layered hexagonal (held flat) Al0.75Sc0.25N with Si on 6.25% of the cation sites and compensating vacancies on 2.08% of the cation sites (clamped to the wurtzite phase's (0001) plane at -2% biaxial strain, one quasi-random Al32Sc12Si3N48 cell) was studied in HSE06 on r2SCAN+rVV10 geometries (remark: not checked against measurements), where its highest filled level relative to the wurtzite film's (aligned at the anions) equals 0.42 eV and its lowest empty level relative to the wurtzite film's (aligned at the anions) equals -0.36 eV. Within HSE06 on r2SCAN+rVV10 geometries, calcium and hafnium co-doped AlN, hexagonal BN-like polymorph with planarity enforced, 8.33% and 8.33% of cation sites respectively (clamped to the wurtzite phase's (0001) plane at 0% biaxial strain, one quasi-random Al40Ca4Hf4N48 cell) (remark: not checked against measurements) is found to have a highest filled level relative to the wurtzite film's (aligned at the anions) of 0.87 eV and a lowest empty level relative to the wurtzite film's (aligned at the anions) of 0.09 eV. magnesium and silicon co-doped AlN, hexagonal BN-like polymorph with planarity enforced, 16.7% and 16.7% of cation sites respectively (clamped to the wurtzite phase's (0001) plane at +1% biaxial strain, one quasi-random Al32Mg8Si8N48 cell) was studied in HSE06 on r2SCAN+rVV10 geometries (remark: not checked against measurements), where its highest filled level relative to the wurtzite film's (aligned at the anions) equals 0.71 eV and its lowest empty level relative to the wurtzite film's (aligned at the anions) equals 0.77 eV. ZnO in the flat-layer P6_3/mmc-type hexagonal structure (planarity imposed), 25% of cation sites occupied by Ca (clamped to the wurtzite phase's (0001) plane at +1% biaxial strain, one quasi-random Zn36Ca12O48 cell) was studied in HSE06 on r2SCAN+rVV10 geometries (remark: not checked against measurements), where its highest filled level relative to the wurtzite film's (aligned at the anions) equals -0.01 eV and its lowest empty level relative to the wurtzite film's (aligned at the anions) equals 0.30 eV.